First-principles data

formula	symmetry	system	functional	superconducting critical temperature Tc at a hole concentration of 0.1 per atom [K]	superconducting transition temperature from anisotropic theory with 0.1 holes per atom [K]	EPC constant λ for p-type doping of 0.1 holes/atom	ħω_log at a doping level of 0.1 holes per atom [meV]
CdLaRbTe3	Cmcm	carriers: holes, per-atom: 0.1	PBEsol	0.2	0.2	0.40	4.5